Formula, Space group, Case, Functional, Remark, Highest zone-center phonon frequency [cm-1]
Ir₃Al, "Pm-3m, cubic", on the lattice of Ir3In, rev-vdW-DF2, without LO-TO splitting, 186
B2 NiAl, Pm-3m, -, TPSS, without LO-TO splitting, 310